DFT results

At the r2SCAN level, Ta at the bcc Mo Σ3(110) twist grain boundary (substitutional at the most compressed Mo site, one solute per 0.84 nm²) (remark: this method missed its lab check) shows a segregation energy from a substitutional site in bulk Mo (negative if bound) of 0.09 eV.
At the scalar-relativistic ωB97M-V level, the palladium–hafnium neutral-atom pair in isolation (lowest-lying state found, measured from the free-atom dissociation limit) (remark: not checked against measurements; lacks spin-orbit coupling, which matters here) shows an interaction energy (1.8 Å apart) of 1.916 eV, an interaction energy (2 Å apart) of -1.114 eV and an interaction energy (2.2 Å apart) of -2.050 eV.
At the PBEsol + transition-state theory with r2SCAN vibrations level, the Al adatom on Al-terminated D019 Al3Y(10-11) (unreconstructed surface, lowest-energy termination) (remark: the same calculation in r2SCAN missed its lab check on pure metals' adatoms; this ideal face wouldn't be stable in equilibrium) shows a log10 of the defect's own diffusion coefficient in cm²/s at 300 °C (along [010]) of -8.8, a log10 of the surface mass-transport diffusivity δD in cm³/s at 100 °C (along [010], stoichiometric crystal) of -22.8, a log10 of the surface mass-transport diffusivity δD in cm³/s at 300 °C (along [010], stoichiometric crystal) of -18.4 and a log10 of the surface mass-transport diffusivity δD in cm³/s at 400 °C (along [010], stoichiometric crystal) of -17.2.
At the ωB97M-V//ωB97X-D3(BJ) level, gaseous MoOF4 (name: tetrafluorooxomolybdenum) shows a change in the cation's energy on relaxing from the neutral's geometry of -1.10 eV and a change in the anion's energy on relaxing from the neutral's geometry of -0.54 eV.
According to r2SCAN, Cu-for-Al substitution at the Σ5 (310)[001] symmetric tilt grain boundary in RhAl of CsCl type (substitutional at the most open Al site, one solute per 0.84 nm²) (remark: not checked against measurements) has a segregation energy from a substitutional site in bulk RhAl (negative if bound) of 0.30 eV.
According to r2SCAN+rVV10, the etch step (*O)SiF3 + HF(g) + NH3(g) → *OH + NH3(g) + SiF4(g) (HF breaking the last Si-O back bond, with NH3 as the proton's relay; once the site has reacted with 2 HF) on SiO2(101) (α-cristobalite, 4.9 F/nm²) (simulation box with 1.63 nm² in-plane area) (remark: the saddle covers only a later part of the step) has a Si-F distance at the transition state (a bond that the reaction forms) of 1.58 Å, a N-H distance at the transition state (a bond that the reaction forms) of 1.02 Å, a O-H distance at the transition state (a bond that the reaction forms) of 1.60 Å, a F-H distance at the transition state (a bond that the reaction breaks) of 3.15 Å, a N-H distance at the transition state (a bond that the reaction breaks) of 1.08 Å and a Si-O distance at the transition state (a bond that the reaction breaks) of 2.34 Å.
At the ωB97M-V/SMD//B3LYP-D4 with no outer waters level, aqueous-phase [Ta(CH4N2O)(OH)5] (octahedral, singlet, ligand bound by 1 carbonyl O; ligand, in any protonation state: urea) shows an intrinsic atomic orbital charge on Ta of 1.98 e, an intrinsic atomic orbital charge on the urea ligand of 0.21 e, a mean intrinsic atomic orbital charge per hydroxide ligand of -0.44 e and an intrinsic atomic orbital charge on the most positive H of 0.411 e.
According to RPBE, an O vacancy near the interface of SiO2 on both polar faces of 4H-SiC (3.1 Å into the amorphous SiO2 from interface 1, the Si face, (0001), of 4H-SiC against SiO2, total charge 0, reaction: Si-Si + H2 → Si-H + H-Si) (remark: one path at one site in one model; not checked against measurements) has an energy of the initial state relative to the neutral site alone and H2 in the gas of 0.97 eV, an energy of the transition state relative to the neutral site alone and H2 in the gas of 2.50 eV and an energy of the final state relative to the neutral site alone and H2 in the gas of 0.19 eV.